α-cristobalite SiO2(101) with 4.9 single silanols per nm², etch step (*NH)2(*O)SiF + HF(g) → (*NH)2SiF2 + *OH (HF breaking the Si-O back bond; NH in place of two of the site's O neighbours), 1.63 nm² cell
functional: HSE06-D3(BJ)//r2SCAN+rVV10
remark: not checked against measurements
energy of adsorption before reaction (negative = favourable): -0.63 eV
E_rxn (product minus isolated reactants): -0.03 eV
ΔE_rxn (separated reactants → product, best site found): -0.11 eV

Si(111) with one F on each top Si atom, etch step (*Si)3Si• + CHF3(g) → (*Si)3SiF + CHF2(g) (the dangling bond taking F from CHF3), 1.15 nm² slab cell
functional: HSE06-D3(BJ)//r2SCAN+rVV10
remark: not checked against measurements
adsorption energy of the reactant in the initial state, negative when bound: -0.17 eV
E_rxn, isolated reactants to isolated products: -0.12 eV
energy of the adsorbed product state with respect to the separated reactants: -0.23 eV
product desorption energy: 0.11 eV

otherwise H-saturated Ge(001)(2×1), reaction Ge2H6(g) → Ge2H5* + H* (dissociative adsorption) at the two atoms of one dimer (bare Ge and bare Ge), in-plane supercell area 2.56 nm²
functional: HSE06-D3(BJ)//r2SCAN+rVV10
remark: not checked against measurements
ΔE_ads before reaction (negative if bound): -0.73 eV
energy change on going from the separated reactants to the product: -2.20 eV

β-Si3N4(0001) substrate with reactive-site densities of 6.0 NH2/nm² and 6.0 NH/nm², reaction N-H* + SiMe2(NMe2)2 → N-SiMe(NMe2)2* + CH4 (first ligand exchange), in-plane supercell area 1.50 nm²
functional: ωB97M-V//r2SCAN+rVV10 with a CCSD(T) cluster correction
remark: not checked against measurements
ΔE_ads before reaction (negative if bound): -0.64 eV
energy of reaction between isolated reactants and isolated products: -1.21 eV
pre-desorption reaction energy, from separated reactants to adsorbed products: -1.44 eV
desorption energy of the gaseous product: 0.23 eV

ZrO2(-111) (monoclinic, fluorinated surface, 18.0 F/nm²), ligand transfer F* + TiCl4 → Cl* + TiFCl3, which hands Cl to a top Zr atom (originally bonded to 5 F and 3 O), 1.33 nm² slab cell
functional: rev-vdW-DF2//r2SCAN+rVV10
remark: not checked against measurements; the starting site has a lower form; the surface is metastable, as it has a lower form
adsorption energy of the reactant in the initial state, negative when bound: -0.51 eV
energy of the adsorbed product state with respect to the separated reactants: -0.17 eV
reaction energy with the surface in its lowest-energy configuration found, separated reactants to separated products: 0.19 eV

otherwise H-covered Si(001)-2×1 with rebonded SB steps, reaction SiH4(g) → SiH3* + H* (dissociative adsorption) at two neighbouring rebonded atoms at a step's foot (bare Ge and bare Ge), 4.73 nm² cell
functional: r2SCAN+rVV10
remark: not checked against measurements
ΔE_ads before reaction (negative if bound): -0.27 eV
energy change on going from the separated reactants to the product: -1.97 eV

chlorinated monoclinic HfO2(-111), with 9.2 Cl per nm², ligand transfer Cl* + Hacac → acac* + HCl, which hands acac to a top Hf atom (originally bonded to 4 O and 3 Cl), 1.31 nm² cell
functional: rev-vdW-DF2//r2SCAN+rVV10
remark: not checked against measurements; includes the strain of a crowded layer
adsorption energy of the reactant in the initial state, negative when bound: -0.48 eV

stepped (0001) surface of 4H-SiC (bilayer step height), all other surface sites capped by H, reaction SiCl3CH3(g) → SiCl2CH3* + Cl* (dissociative adsorption; SiCl2CH3 goes to the C atom and Cl to the Si atom) at an atom of a step's edge and a top atom bonded to it (bare C and bare Si), in-plane supercell area 2.62 nm²
functional: r2SCAN+rVV10
remark: not checked against measurements
ΔE_ads before reaction (negative if bound): -0.73 eV
energy change on going from the separated reactants to the product: -1.96 eV

uncovered (0001) face of alpha-phase Al2O3, reaction MoCl5 → MoCl4* + Cl* (dissociative adsorption), in-plane supercell area 1.37 nm²
functional: r2SCAN+rVV10
remark: not checked against measurements
ΔE_ads before reaction (negative if bound): -3.12 eV
reaction energy ΔE, separated reactants → product, at the most favorable site found: -3.68 eV